- tetragonal intermetallic CoSn₂ in I4/mcm: HSEsol+SOC mean density of states in a window of roughly ±0.2 eV centred on E_F 0.309 states/eV per atom
- trigonal Ti₆N₂O in P3̄1m: BLYP mean density of states in a window of roughly ±0.2 eV centred on E_F 0.889 states/eV per atom
- cubic Hf₃ZrCN₃ in Pm3̄m: r2SCAN+SOC mean density of states in a window of roughly ±0.2 eV centred on E_F 0.270 states/eV per atom
- rhombohedral Al₅P₄Sb in R3m, -0.5% equibiaxial strain in (0001): PBEsol mean density of states in a window of roughly ±0.2 eV centred on E_F 0.069 states/eV per atom, elastic strain energy 0.555 meV per atom, average in-plane stress (tensile positive) -0.784 GPa
- cubic intermetallic ZrPd₂Al in Fm3̄m, constrained to the ZrPd₂In lattice: PBEsol mean density of states in a window of roughly ±0.2 eV centred on E_F 0.713 states/eV per atom, mean magnitude of the group velocity on the Fermi surface 3.950 10⁵ m/s
- rhombohedral hafnium niobium molybdenum oxide (HfNb₂MoO₆) in R3, constrained to the HfV₂MoO₆ lattice: MS-PBEl mean density of states in a window of roughly ±0.2 eV centred on E_F 0.515 states/eV per atom
- rhombohedral terbium yttrium silicide (TbY₂Si₆) in R3̄m: WC (remark: not the ground state; doubtful: the run may have ended in a false, metastable or unconverged electronic or spin state) mean density of states in a window of roughly ±0.2 eV centred on E_F 3.111 states/eV per atom, largest local spin magnetic moment μ_spin 0.000 Bohr magnetons
- hexagonal lanthanum nickel germanide (La₂Ni₃Ge) in P6̄m2, -0.5% equibiaxial strain in (0001): PBEsol mean density of states in a window of roughly ±0.2 eV centred on E_F 0.683 states/eV per atom, elastic strain energy 0.518 meV per atom, average in-plane stress (tensile positive) -0.916 GPa
- LiPtIn2 in Fm-3m: LDA (VWN) mean density of states in a window of roughly ±0.2 eV centred on E_F 0.251 states/eV per atom, mean magnitude of the group velocity on the Fermi surface 10.86 10⁵ m/s
- tetragonal intermetallic CaZnAl in P4/nmm: SCAN+rVV10 mean density of states in a window of roughly ±0.2 eV centred on E_F 0.424 states/eV per atom
- rhombohedral silver calcium arsenide (Ag₄CaAs₂) in R3̄m, constrained to the Ag₄CaSb₂ lattice: r²SCAN mean density of states in a window of roughly ±0.2 eV centred on E_F 0.054 states/eV per atom
- rhombohedral intermetallic BaIrNiGa in R3m: PBEsol mean density of states in a window of roughly ±0.2 eV centred on E_F 0.775 states/eV per atom, mean magnitude of the group velocity on the Fermi surface 2.376 10⁵ m/s, Voigt–Reuss–Hill shear modulus 20.83 GPa, VRH Young's modulus 57.20 GPa, C11 154.7 GPa, C12 74.99 GPa
- monoclinic barium nitride (BaN₂) in C2/c: BLYP mean density of states in a window of roughly ±0.2 eV centred on E_F 0.546 states/eV per atom
- hexagonal yttrium copper zinc silicide (Y₃CuZn₃Si₂) in P6̄2m: vdW-DF-cx mean density of states in a window of roughly ±0.2 eV centred on E_F 0.291 states/eV per atom
- cubic gallium selenide (GaSe) in Fm3̄m: LDA mean density of states in a window of roughly ±0.2 eV centred on E_F 0.384 states/eV per atom, mean magnitude of the group velocity on the Fermi surface 10.57 10⁵ m/s
- tetragonal zirconium nickel silicide (ZrNi₂Si₂) in I4/mmm, -0.75% equibiaxial strain in (110): r2SCAN+rVV10 mean density of states in a window of roughly ±0.2 eV centred on E_F 0.536 states/eV per atom, elastic strain energy 1.586 meV per atom, average in-plane stress (tensile positive) -2.597 GPa
- tetragonal calcium rhodium aluminum silicide (CaRhAl₄Si₂) in P4/mmm: MS2 mean density of states in a window of roughly ±0.2 eV centred on E_F 0.174 states/eV per atom
- tetragonal intermetallic Mg₃YPd₄ in P4/mmm: OFR2 mean density of states in a window of roughly ±0.2 eV centred on E_F 0.354 states/eV per atom
- CaF2-type NiSi₂: LDA mean density of states in a window of roughly ±0.2 eV centred on E_F 0.289 states/eV per atom, mean magnitude of the group velocity on the Fermi surface 6.633 10⁵ m/s
- V2B3 in Cmcm: r2SCAN+rVV10 mean density of states in a window of roughly ±0.2 eV centred on E_F 0.374 states/eV per atom
- tetragonal intermetallic RuRh₂Al₃ in P4/mmm: LDA mean density of states in a window of roughly ±0.2 eV centred on E_F 0.270 states/eV per atom
- orthorhombic zirconium copper boride (Zr₂CuB₂) in Cmmm, constrained to the Ti₂CuB₂ lattice: LDA mean density of states in a window of roughly ±0.2 eV centred on E_F 0.457 states/eV per atom
- bcc Ta, uniaxial strain ε = +2.4% along [111]: HISS+SOC mean density of states in a window of roughly ±0.2 eV centred on E_F 1.052 states/eV per atom, mean magnitude of the group velocity on the Fermi surface 6.690 10⁵ m/s, elastic strain energy 8.121 meV per atom, uniaxial stress (tension positive) 6.079 GPa
- hexagonal intermetallic Ir₅In in P6̄2m: LDA (VWN) mean density of states in a window of roughly ±0.2 eV centred on E_F 0.920 states/eV per atom
- tetragonal intermetallic Ta₃W₂Ni in P4/mmm: SOGGA mean density of states in a window of roughly ±0.2 eV centred on E_F 1.035 states/eV per atom
- tetragonal TaNi₃, +2.4% equibiaxial strain in (100): r²SCAN mean density of states in a window of roughly ±0.2 eV centred on E_F 0.378 states/eV per atom, mean magnitude of the group velocity on the Fermi surface 4.398 10⁵ m/s, elastic strain energy 11.36 meV per atom, average in-plane stress (tensile positive) 6.056 GPa
- Ag3Pd in Pm-3m, on the lattice of Ag3Cu: vdW-DF3-opt1 (remark: doubtful) mean density of states in a window of roughly ±0.2 eV centred on E_F 0.267 states/eV per atom, mean magnitude of the group velocity on the Fermi surface 9.143 10⁵ m/s
- HfRh2Co in P4/mmm: SCAN mean density of states in a window of roughly ±0.2 eV centred on E_F 0.571 states/eV per atom, mean magnitude of the group velocity on the Fermi surface 4.252 10⁵ m/s, spin polarization ratio near the Fermi energy -31.70 %, largest local spin magnetic moment μ_spin 2.049 Bohr magnetons
- tetragonal strontium lanthanum nickel nitride (SrLaNi₂N₂) in P4̄m2: PBEsol mean density of states in a window of roughly ±0.2 eV centred on E_F 0.550 states/eV per atom, spin polarization ratio near the Fermi energy 5.36 %, Voigt–Reuss–Hill shear modulus 49.08 GPa, VRH Young's modulus 129.2 GPa, C11 248.9 GPa, C12 70.17 GPa
- Nb2Ru2CN in Imm2: HSE12s+SOC mean density of states in a window of roughly ±0.2 eV centred on E_F 0.649 states/eV per atom
- tetragonal magnesium tin antimonide (Mg₄SnSb) in P4/mmm: PBEsol (remark: doubtful) mean density of states in a window of roughly ±0.2 eV centred on E_F 0.385 states/eV per atom
- Zr2AlC in P63/mmc, on the lattice of Nb2AlC: HSE06 mean density of states in a window of roughly ±0.2 eV centred on E_F 0.287 states/eV per atom